Bi4RuBr2 (space group C2/m, no. 12) by r2SCAN+rVV10 and r2SCAN → vibrational frequency with the highest IR intensity 184 cm^-1, IR intensity of the most intense mode 672 km/mol, total infrared intensity 1346 km/mol, frequency of the highest polar LO mode 219 cm^-1
VBr2 (space group P-3m1), at 600 K by r2SCAN+U+rVV10 → frequency ω at which the normalized cumulative κ_L of 100 nm grains reaches 50% 63 cm^-1, frequency ω at which the normalized cumulative κ_L of 100 nm grains reaches 90% 103 cm^-1
α-Ta5Si3 by r²SCAN → rms displacement of Ta along c at 298 K 0.053 Å, rms vibrational amplitude of tantalum in a direction perpendicular to c at 298 K 0.052 Å, rms displacement of Si along c at 298 K 0.061 Å, rms vibrational amplitude of silicon in a direction perpendicular to c at 298 K 0.055 Å
A15 Nb3Te by r²SCAN → superconducting energy gap 0.57 meV, relative variation of the superconducting energy gap Δ 35 %, London penetration depth λ_L 55 nm, coherence length in the superconducting state 120 nm, phonon-enhanced Sommerfeld coefficient 7.8 mJ/(K² mol of formula units), N(E_F) for both spins 0.51 per eV per atom
β-SiB3, conduction electrons by HSE06 with spin–orbit coupling → thermoelectric power (TEP) at 300 K with doping of 1e+18 per cubic centimetre -519 μV/K, thermoelectric power (TEP) at 300 K with doping of 1e+19 per cubic centimetre -323 μV/K, thermoelectric power (TEP) at 300 K with doping of 1e+20 per cubic centimetre -148 μV/K, thermoelectric power (TEP) at 300 K with doping of 1e+21 per cubic centimetre -34 μV/K
Ca6TeSe5 (space group C2/m, no. 12), conduction electrons by HSE06 with spin–orbit coupling → thermoelectric power (TEP) at 900 K with doping of 1e+18 per cubic centimetre -628 μV/K, thermoelectric power (TEP) at 900 K with doping of 1e+19 per cubic centimetre -430 μV/K, thermoelectric power (TEP) at 900 K with doping of 1e+20 per cubic centimetre -237 μV/K, thermoelectric power (TEP) at 900 K with doping of 1e+21 per cubic centimetre -78 μV/K
NbSr2O3N (space group Cmcm, no. 63) by r2SCAN with spin–orbit coupling (remark: The undoped crystal's own electrons and holes change the coefficient by 10 μV/K or more up to 10¹⁸ per cm³ at 900 K, and the second set's often at heavier doping and lower temperature too. Those values hang on the gap, and on giving electrons and holes the same relaxation time. r2SCAN usually makes a gap too narrow. HSE06 gives these bands a gap of 1.52 eV) → intrinsic Seebeck coefficient at 600 K -229 μV/K, intrinsic Seebeck coefficient at 900 K -173 μV/K
InCuPt2 (space group P4/mmm, no. 123) by r²SCAN → phonon energy at which the cumulative resistivity at 77 K reaches 50% of its total 10 meV